{"compound": "Na4SiGeS4O2", "space_group": "Cm", "method": "GGA-PBEsol", "remark": "doubtful: it includes the strain energy of another functional's geometry", "Na4SiGeO6–Na4SiGeS6 mixing energy (Cm endmembers as reference) [meV per atom]": -40.91}